| Formula | Space group | System | experiment | Method | Computed band gap E_g [eV] |
|---|---|---|---|---|---|
| monoclinic Mg2S3Zn | Cc | start: r²SCAN | - | GW (G0W0 from r2SCAN) | 4.8 |
| monoclinic N4P2Th | C2 | - | - | HSE06 hybrid DFT | 3.0 |
| hexagonal AgAl2CuO4 | P-6m2 | - | - | HSE06 hybrid DFT | 2.3 |
| monoclinic BaPd(NO2)4·H2O | P21/c | - | - | HSE06 hybrid DFT | 3.9 |
| trigonal FeTe2V | P-3m1 | - | - | r2SCAN meta-GGA | 0.0 |
| monoclinic Ag2HgSe3SnTe | Cm | - | - | HSE06 hybrid DFT | 0.3 |
| hexagonal barium magnesium tantalum oxide | P63/mmc | - | - | HSE06 hybrid DFT | 5.2 |
| trigonal Ca7Mg4O12Pt | P3m1 | - | - | PBE0 | 3.6 |
| Zn2SeS | P-4m2 | - | - | HSE06 hybrid DFT | 2.8 |
| orthorhombic caesium metavanadate | Pbcm | - | optical gap 3.4 eV (approximate absorption edge) | r2SCAN meta-GGA | 3.5 |
| orthorhombic Ca2HfO4 | Pbam | - | - | DD-r2SCANH with spin-orbit coupling | 6.7 |
| monoclinic HgSe3Zn2 | Cc | - | - | DD-r2SCANH with spin-orbit coupling | 1.5 |
| clinohedrite (CaZnSiO4·H2O) | - | - | - | r2SCAN meta-GGA | 4.3 |
| monoclinic FeO56Pt15Sc16 | C2/m | - | - | r2SCAN meta-GGA | 0.5 |
| cubic AgCr4GaS8 | F-43m | - | - | HSE06 hybrid DFT | 1.8 |
| trigonal Ca2Ga2S3Se2 | P-3m1 | - | - | HSE06 hybrid DFT | 1.9 |